Simulation summary

cubic Pd<sub>2</sub>MnGa [#225], with the lattice vectors of Co<sub>2</sub>MnGa; MACE-MPA-0 (machine-learned potential); C11 387.9 GPa; C12 391.3 GPa; C44 189.8 GPa
rhombohedral RbTaI<sub>6</sub> [#166]; PET-MAD-S 1.6 (machine-learned potential) (remark: doubtful: it relaxed to a cell whose proportions differ from the given one's by over 8%); C11 10.67 GPa; C12 12.17 GPa; C13 7.37 GPa; C33 24.65 GPa; C44 5.39 GPa